Simulation summary

Task: estimate the PBE+D3 result for a freestanding sheet of ordered In0.5Ga0.5Se (R3m, rhombohedral) (3L) (remark: doubtful).
Answer: electron affinity χ 4.91 eV

Q: What does GGA-PBEsol give for Ag_Cu in AlCu (R-3m, rhombohedral) (on 1 of 16 sublattice sites)?
A: The cell parameter a is 2.764 Å, the unit-cell parameter c is 12.26 Å, the mean distance between the dopant and its 12 nearest neighbours is 2.729 Å and the change in average atomic volume is 1.312 %.